- Nb$_{2}$Cu$_{4}$TlKS$_{8}$ (space group No. 6): LDA (remark: doubtful: it includes the strain energy of another functional's geometry) mixing enthalpy with respect to Ama2 KCu$_{2}$NbS$_{4}$ and Ama2 TlCu$_{2}$NbS$_{4}$ -1.506 meV per atom